crystal & symmetry & system & functional & remark & result \\
\hline
YAl₃N₄ & Cm, no. 8 & Oᵢ, chemically ordered alloy, elemental reservoirs (Δμi = 0 for all species) & HSE06 & a lower state may be missing; not converged with the cell's size; not checked against measurements & formation energy with Fermi level at valence band top (charge +2) -2.40 eV \\
Al₇BN₈ & Cm, no. 8 & Siᵢ, ordered alloy, at the chemical-potential limit that minimizes the defect formation energy, μ_Si = 0 eV referenced to the element & r2SCAN with HSE06 band edges & a lower state may be missing; an unsure finite-size correction; not checked against measurements & formation energy with Fermi level at valence band top (charge +3) -4.68 eV \\
ZrSiO4 & I41/amd & interstitial As, in the growth that favours it most, with chemical potentials relative to the elements of 0 eV for As & r2SCAN with HSE06 band edges & a lower state may be missing; not checked against measurements & formation energy with Fermi level at valence band top (charge +2) 1.07 eV; formation energy with Fermi level at valence band top (charge +1) 4.36 eV; formation energy with Fermi level at valence band top (charge 0) 8.37 eV; formation energy with Fermi level at valence band top (charge -1) 12.30 eV; formation energy with Fermi level at valence band top (charge -2) 17.59 eV; formation energy with Fermi level at valence band top (charge -3) 22.36 eV \\
In₄AsP₃ & P-43m, no. 215 & Arᵢ, ordered alloy, at the chemical-potential limit that minimizes the defect formation energy, μ_Ar = 0 eV referenced to the element & r2SCAN+rVV10 with HSE06 band edges & a lower state may be missing; not checked against measurements & formation energy with Fermi level at valence band top (charge +2) 3.00 eV; formation energy with Fermi level at valence band top (charge +1) 3.66 eV; formation energy with Fermi level at valence band top (charge 0) 3.49 eV; formation energy with Fermi level in mid gap 3.49 eV \\
Zn₄SeS₃ & P-43m, no. 215 & Y_Zn, ordered alloy, under the most favorable growth conditions for the defect, Δμ_Y = -3.08 eV and Δμ_Zn = 0 eV relative to the elemental phases & r2SCAN with HSE06 band edges & not checked against measurements & formation energy with Fermi level at valence band top (charge +1) -0.35 eV; formation energy with Fermi level at valence band top (charge -1) 5.57 eV; formation energy with Fermi level at valence band top (charge -2) 9.59 eV; formation energy with Fermi level in mid gap 1.17 eV \\
MgZn₃Se₄ & P-43m, no. 215 & Fe_Zn, ordered alloy, under the most favorable growth conditions for the defect, Δμ_Fe = -0.28 eV and Δμ_Zn = -1.15 eV relative to the elemental phases & r2SCAN with HSE06 band edges & not checked against measurements & formation energy with Fermi level at valence band top (charge +1) -0.60 eV; formation energy with Fermi level at valence band top (charge 0) 0.29 eV; formation energy with Fermi level at valence band top (charge -1) 2.98 eV; formation energy with Fermi level in mid gap 0.29 eV \\
Y₃Al₅O₁₂ garnet & - & Ba_Y, best-case growth conditions for incorporation, μ_Ba = -5.18 eV and μ_Y = -8.05 eV with the elemental standard states as zero & r2SCAN with HSE06 band edges & not checked against measurements & formation energy with Fermi level at valence band top (charge -1) 5.00 eV; formation energy with Fermi level in mid gap 1.88 eV \\
luzonite-type Ga₃AlAs₄ & - & Cd_Ga, ordered alloy, under the most favorable growth conditions for the defect, Δμ_Cd = -0.23 eV and Δμ_Ga = -0.8 eV relative to the elemental phases & r2SCAN with HSE06 band edges & not checked against measurements & formation energy with Fermi level at valence band top (charge -1) 1.08 eV; formation energy with Fermi level in mid gap 0.25 eV \\
HfZrO₄ & Cmmm, no. 65 & Sr_Hf, best-case growth conditions for incorporation, μ_Sr = -5.72 eV and μ_Hf = -9.21 eV with the elemental standard states as zero & r2SCAN with HSE06 band edges & the host itself is unstable; the chemical potentials are unsure; not checked against measurements & formation energy with Fermi level at valence band top (charge -2) 6.21 eV; formation energy with Fermi level in mid gap 0.91 eV \\
Mg₃CdTe₄ & P-43m, no. 215 & Sn_Te, chemically ordered alloy, elemental reservoirs (Δμi = 0 for all species) & HSE06 & not checked against measurements & formation energy with Fermi level at valence band top (charge -2) 7.87 eV \\
zinc-blende ZnTe & - & Nb_Zn, best-case growth conditions for incorporation, μ_Nb = -0.22 eV and μ_Zn = -0.25 eV with the elemental standard states as zero & r2SCAN+rVV10 with HSE06 band edges & not checked against measurements & formation energy with Fermi level at valence band top (charge +2) 1.04 eV; formation energy with Fermi level at valence band top (charge +1) 1.01 eV; formation energy with Fermi level at valence band top (charge 0) 2.47 eV; formation energy with Fermi level at valence band top (charge -1) 4.75 eV; formation energy with Fermi level in mid gap 2.17 eV \\
cubic BP & - & Gd_B, best-case growth conditions for incorporation, μ_Gd = -3.63 eV and μ_B = -0.9 eV with the elemental standard states as zero & r2SCAN with HSE06 band edges & not converged with the cell's size; the guest's 4f shell is frozen; not checked against measurements & formation energy with Fermi level at valence band top (charge +2) 8.00 eV; formation energy with Fermi level at valence band top (charge +1) 7.88 eV; formation energy with Fermi level at valence band top (charge 0) 8.38 eV; formation energy with Fermi level in mid gap 8.38 eV \\
GaAlSb₂ & P-4m2, no. 115 & Clᵢ, ordered alloy, at the chemical-potential limit that minimizes the defect formation energy, μ_Cl = -2.31 eV referenced to the element & r2SCAN+rVV10 with HSE06 band edges & a lower state may be missing; not checked against measurements & formation energy with Fermi level at valence band top (charge +1) 2.32 eV; formation energy with Fermi level at valence band top (charge 0) 3.06 eV; formation energy with Fermi level at valence band top (charge -1) 3.23 eV; formation energy with Fermi level in mid gap 2.69 eV \\
rhombohedral LaAlO₃ & - & Niᵢ, under the most favourable growth conditions for the dopant, Δμ_Ni = 0 eV relative to the elemental phase & r2SCAN with HSE06 band edges & a lower state may be missing; not checked against measurements & formation energy with Fermi level at valence band top (charge +2) -1.03 eV; formation energy with Fermi level at valence band top (charge +1) 1.53 eV; formation energy with Fermi level at valence band top (charge 0) 6.05 eV; formation energy with Fermi level in mid gap 4.19 eV \\
cubic BAs & - & Cd_B, best-case growth conditions for incorporation, μ_Cd = -0.44 eV and μ_B = -0.24 eV with the elemental standard states as zero & r2SCAN with HSE06 band edges & not converged with the cell's size; not checked against measurements & formation energy with Fermi level at valence band top (charge 0) 4.08 eV; formation energy with Fermi level at valence band top (charge -1) 4.72 eV; formation energy with Fermi level in mid gap 3.81 eV \\
InAl₃P₄ & P-43m, no. 215 & Se_P, ordered alloy, under the most favorable growth conditions for the defect, Δμ_Se = -0.83 eV and Δμ_P = -0.22 eV relative to the elemental phases & r2SCAN with HSE06 band edges & not checked against measurements & formation energy with Fermi level at valence band top (charge +1) -0.94 eV; formation energy with Fermi level in mid gap 0.26 eV \\
cristobalite-like GeSe2 & I-42d & Mo on Ge's site, with the pure elements as reservoirs & HSE06 & a hybrid suits this metal reservoir poorly; not checked against measurements & formation energy with Fermi level at valence band top (charge +1) 0.04 eV \\
3C-GaP & - & F_P, best-case growth conditions for incorporation, μ_F = -3.88 eV and μ_P = -1.05 eV with the elemental standard states as zero & r2SCAN with HSE06 band edges & not checked against measurements & formation energy with Fermi level at valence band top (charge -1) 4.13 eV; formation energy with Fermi level at valence band top (charge -2) 6.03 eV \\
cubic ZnS & - & Naᵢ, under the most favourable growth conditions for the dopant, Δμ_Na = -1.02 eV relative to the elemental phase & r2SCAN with HSE06 band edges + a hydrogenic model with r2SCAN's band mass & a lower state may be missing; not checked against measurements & formation energy with Fermi level at valence band top (charge 0) 2.98 eV \\
monoclinic Ga₂O₃ & - & C_O, 4i lattice site bonded to 3 Ga, mean bond length 1.87 Å, formation energies referenced to the elements in their standard phases & HSE06 & an unsure finite-size correction; not checked against measurements & formation energy with Fermi level at valence band top (charge +6) -4.70 eV \\
Al₈SbAs₇ & F-43m, no. 216 & Si_Al, ordered-alloy host, Wyckoff position 16e, coordinated by 3 As and 1 Sb (mean bond length 2.49 Å), growth limit most favourable to the defect, Δμ(Si) = 0 eV, Δμ(Al) = -0.54 eV vs. the elemental phases & r2SCAN with HSE06 band edges & not checked against measurements & formation energy with Fermi level at valence band top (charge +1) -0.29 eV; formation energy with Fermi level at valence band top (charge -1) 3.53 eV; formation energy with Fermi level in mid gap 0.54 eV \\
normal spinel MgAl₂O₄ & - & Pd_Mg, best-case growth conditions for incorporation, μ_Pd = -0.09 eV and μ_Mg = -5.14 eV with the elemental standard states as zero & r2SCAN with HSE06 band edges & not checked against measurements & formation energy with Fermi level at valence band top (charge +2) -0.93 eV; formation energy with Fermi level at valence band top (charge +1) -0.25 eV; formation energy with Fermi level at valence band top (charge 0) 2.40 eV; formation energy with Fermi level at valence band top (charge -1) 6.78 eV; formation energy with Fermi level at valence band top (charge -2) 12.82 eV; formation energy with Fermi level in mid gap 2.40 eV \\
MgZnO₂ & Pmc2₁, no. 26 & Pᵢ, ordered alloy, at the chemical-potential limit that minimizes the defect formation energy, μ_P = -1.41 eV referenced to the element & r2SCAN with HSE06 band edges & a lower state may be missing; the host itself is unstable; the chemical potentials are unsure; not checked against measurements & formation energy with Fermi level at valence band top (charge +2) 0.30 eV; formation energy with Fermi level at valence band top (charge +1) 2.71 eV; formation energy with Fermi level at valence band top (charge 0) 5.28 eV; formation energy with Fermi level at valence band top (charge -1) 9.12 eV \\
orthorhombic PbZrO₃ & - & Pᵢ, under the most favourable growth conditions for the dopant, Δμ_P = -3.52 eV relative to the elemental phase & r2SCAN with HSE06 band edges & a lower state may be missing; not checked against measurements & formation energy with Fermi level at valence band top (charge +4) -2.58 eV; formation energy with Fermi level at valence band top (charge +3) -0.94 eV; formation energy with Fermi level at valence band top (charge +2) 1.70 eV; formation energy with Fermi level at valence band top (charge +1) 4.24 eV; formation energy with Fermi level at valence band top (charge 0) 7.09 eV; formation energy with Fermi level at valence band top (charge -1) 9.38 eV \\
cubic Sc₂O₃ & - & Coᵢ, under the most favourable growth conditions for the dopant, Δμ_Co = 0 eV relative to the elemental phase & r2SCAN with HSE06 band edges & a lower state may be missing; the defect may not keep this charge in a larger cell; an unsure finite-size correction; not checked against measurements & formation energy with Fermi level at valence band top (charge +5) -3.77 eV \\
α-Si₃N₄ & - & Ce_Si, 6c Wyckoff site, 4-fold coordinated by nitrogen at 1.74 Å on average, optimal growth conditions for incorporation, cerium and silicon chemical potentials of -3.1 and -1.6 eV relative to the pure elements & r2SCAN with HSE06 band edges & not converged with the cell's size; not checked against measurements & formation energy with Fermi level at valence band top (charge +2) 2.02 eV; formation energy with Fermi level at valence band top (charge +1) 2.83 eV \\
As₂Se₃ & C2/m, no. 12 & Rh_As, 4i Wyckoff site, 6 Se neighbours, mean distance 2.68 Å, most favourable growth conditions, Δμ_Rh = -1.76 eV and Δμ_As = -0.31 eV relative to the elemental phases & r2SCAN+rVV10 with HSE06 band edges & not checked against measurements & formation energy with Fermi level at valence band top (charge +4) 1.01 eV; formation energy with Fermi level at valence band top (charge 0) 0.36 eV; formation energy with Fermi level in mid gap 0.36 eV \\
B-Nb₂O₅ & - & Pt_Nb, best-case growth conditions for incorporation, μ_Pt = 0 eV and μ_Nb = -7.36 eV with the elemental standard states as zero & r2SCAN with HSE06 band edges & a lower state may be missing; not checked against measurements & formation energy with Fermi level at valence band top (charge -2) 7.36 eV; formation energy with Fermi level at valence band top (charge -3) 11.21 eV \\
Si₂CN₄ & Aea2, no. 41 & Co_C, growth conditions Δμ_Co = 0 eV and Δμ_C = 0 eV, measured from the elemental solids or gases & r2SCAN with HSE06 band edges & not converged with the cell's size; the host itself is unstable; the chemical potentials are unsure; not checked against measurements & formation energy with Fermi level at valence band top (charge +2) 3.33 eV \\
MgZnSe₂ & P-4m2, no. 115 & Sr_Zn, ordered alloy, under the most favorable growth conditions for the defect, Δμ_Sr = -4.67 eV and Δμ_Zn = -1.59 eV relative to the elemental phases & r2SCAN+rVV10 with HSE06 band edges + a polaron self-interaction correction & not converged with the cell's size; not checked against measurements & formation energy with Fermi level at valence band top (charge +1) 1.26 eV \\
Al₄Sb₃As & P-43m, no. 215 & N_Sb, ordered alloy, under the most favorable growth conditions for the defect, Δμ_N = -2.87 eV and Δμ_Sb = 0 eV relative to the elemental phases & r2SCAN+rVV10 with HSE06 band edges & not checked against measurements & formation energy with Fermi level at valence band top (charge 0) 2.90 eV; formation energy with Fermi level at valence band top (charge -2) 6.18 eV; formation energy with Fermi level in mid gap 2.90 eV \\
Aurivillius-phase SrBi₂Ta₂O₉ & Cmc2₁, no. 36 & Hf_Sr, best-case growth conditions for incorporation, μ_Hf = -6.91 eV and μ_Sr = -5.01 eV with the elemental standard states as zero & r2SCAN with HSE06 band edges & not checked against measurements & formation energy with Fermi level at valence band top (charge +2) -3.59 eV; formation energy with Fermi level in mid gap 0.18 eV \\